First-principles data

formula  method  shortest distance to an Pd atom at the transition state of the lowest-barrier hop [angstrom]  perpendicular height at the transition state for the most favourable hop, referenced to the clean surface's highest atom [angstrom]  QTAIM (Bader) charge at the saddle point of the lowest-barrier hop [e]  magnitude of the Hirshfeld atomic spin population N↑ − N↓ of the adatom at the easiest hop's saddle point [μB]
Ge/Pd(100) (single adatom)  PBEsol  2.30  1.81  0.55  0.00